PBEsol predicts that argyrodite Li₆PO₅Cl has a lowest ω_opt(Γ) (< 0 if imaginary) of -91.21 cm-1, an ε∞ (isotropic average) of 2.759, a polarization-averaged long-wavelength refractive index of 1.661 and a birefringence n∥ − n⊥ relative to the optic axis of 0.000.
r2SCAN gives Cs3TlF4 in R3m (-1% biaxial strain in the (0001) plane) a lowest ω_opt(Γ) (< 0 if imaginary) of 34.37 cm-1.
HSE06 predicts that tetragonal Hf2 Sb3 Sn1 in #115 (+0.75% equibiaxial strain in (100)) has a lowest ω_opt(Γ) (< 0 if imaginary) of 61.91 cm-1.
MACE-MPA-0 (machine-learned potential) gives orthorhombic Ag1 V1 in #51 a lowest ω_opt(Γ) (< 0 if imaginary) of -27.19 cm-1.
r2SCAN predicts that orthorhombic Al2 Ga1 N4 Y1 in #25 (constrained to the ScGaAl₂N₄ lattice) has a lowest ω_opt(Γ) (< 0 if imaginary) of 123.0 cm-1, an ε∞ (isotropic average) of 5.329 and a polarization-averaged long-wavelength refractive index of 2.308.
MACE-MPA-0 (machine-learned potential) predicts that monoclinic Cu1 Ga3 In2 O6 in #12 (-3% equibiaxial strain in (001)) has a lowest ω_opt(Γ) (< 0 if imaginary) of 61.48 cm-1.
HSE06 predicts that tetragonal Fe2 Mn1 Ni1 in #123 (at 2.5 GPa) has a lowest ω_opt(Γ) (< 0 if imaginary) of 173.2 cm-1.
r2SCAN predicts that tetragonal BaO₂ has a lowest ω_opt(Γ) (< 0 if imaginary) of 168.6 cm-1, an ε∞ (isotropic average) of 3.357 and a polarization-averaged long-wavelength refractive index of 1.832. Experimentally, BaO2 (I4/mmm) has a refractive index of 1.85 (at 589 nm, greatest principal value).
r2SCAN gives monoclinic ordered Ba₀.₅Sr₀.₂₅Ca₀.₂₅S in #10 a lowest ω_opt(Γ) (< 0 if imaginary) of 69.82 cm-1, a mean phonon thermal conductivity κph at a temperature of 300 K of 4.202 W/(m K) and an isotropic average of the lattice thermal conductivity tensor at room temperature in the absence of isotopic disorder of 4.222 W/(m K).
r2SCAN predicts that monoclinic Al2 C1 Fe2 La2 in #12 (-0.8% equibiaxial strain in (001)) has a lowest ω_opt(Γ) (< 0 if imaginary) of 105.0 cm-1.
PET-OMAD-S (machine-learned potential) gives trigonal Ca1 O3 Zn2 in #157 a lowest ω_opt(Γ) (< 0 if imaginary) of 97.93 cm-1.
vdW-DF2 predicts that triclinic F5 N2 P1 in #1 has a lowest ω_opt(Γ) (< 0 if imaginary) of 47.55 cm-1.
r2SCAN predicts that tetragonal Co1 Ga1 Ir2 in #123 (remark: not the ground state; doubtful) has a lowest ω_opt(Γ) (< 0 if imaginary) of 80.37 cm-1.
HSE06 predicts that hexagonal In1 N2 Ti4 Zn1 in #187 (-2% axial strain in the [11̄00] direction) has a lowest ω_opt(Γ) (< 0 if imaginary) of 79.63 cm-1.
PBEsol gives trigonal Ag1 Cu2 Ru3 in #156 a lowest ω_opt(Γ) (< 0 if imaginary) of 52.14 cm-1.
PBEsol gives monoclinic Cu2 Hf1 Se3 in #11 a lowest ω_opt(Γ) (< 0 if imaginary) of 43.48 cm-1, a mean phonon thermal conductivity κph at a temperature of 300 K of 1.299 W/(m K) and an isotropic average of the lattice thermal conductivity tensor at room temperature in the absence of isotopic disorder of 1.302 W/(m K).